Calculated properties

Hf<sub>3</sub>S<sub>4</sub> in P6<sub>3</sub>/mmc, hexagonal by r²SCAN => ΔH<sub>f</sub> -1.63 eV per atom
Ag<sub>23</sub>As<sub>7</sub>HgO<sub>32</sub>S in C2, monoclinic by HSE => ΔH<sub>f</sub> -0.68 eV per atom
HgInLiS<sub>2</sub>Se<sub>2</sub>Zn in P1, triclinic by r2SCAN+rVV10 => ΔH<sub>f</sub> -0.81 eV per atom
Ni2IrPt in R-3m by r²SCAN => ΔH<sub>f</sub> 0.00 eV per atom
As<sub>4</sub>Ge<sub>3</sub>Nb<sub>6</sub>Ni<sub>16</sub> in I4/mmm, tetragonal by r²SCAN => ΔH<sub>f</sub> -0.36 eV per atom
Bi<sub>2</sub>Mg in C2/m, monoclinic by r2SCAN+rVV10 => ΔH<sub>f</sub> -0.05 eV per atom
AuCu in I4<sub>1</sub>/amd, tetragonal by r²SCAN => ΔH<sub>f</sub> -0.03 eV per atom; vs measured: AuCu (phase not stated): formation enthalpy -4.46 kcal/mol, or -0.0967 eV/atom (298.15 K)
B<sub>12</sub>Ba<sub>2</sub>KLiSe<sub>2</sub> in Imm2, orthorhombic by r²SCAN => ΔH<sub>f</sub> -0.65 eV per atom
Ag<sub>6</sub>CaO<sub>8</sub> in Fm-3m, cubic by r²SCAN => ΔH<sub>f</sub> -0.57 eV per atom
CaMgO<sub>6</sub>Pb<sub>2</sub> in Pmn2<sub>1</sub>, orthorhombic by r²SCAN => ΔH<sub>f</sub> -1.79 eV per atom
As<sub>2</sub>Ba<sub>3</sub>CaF<sub>2</sub> in P-1, triclinic by HSE06+D3 => ΔH<sub>f</sub> -2.36 eV per atom
β-lithium orthovanadate by r²SCAN => ΔH<sub>f</sub> -2.55 eV per atom
orthorhombic GaNaTe2 in Fdd2, orthorhombic, spin-unpolarized by r2SCAN+rVV10 => ΔH<sub>f</sub> -0.69 eV per atom
AsBa<sub>4</sub>O<sub>2</sub> in R-3m, rhombohedral by rev-vdW-DF2 => ΔH<sub>f</sub> -1.79 eV per atom
V3S in I-42m by r²SCAN => ΔH<sub>f</sub> -0.62 eV per atom
Ba<sub>4</sub>NiO<sub>6</sub> in R-3c, rhombohedral by r2SCAN+rVV10 => ΔH<sub>f</sub> -2.42 eV per atom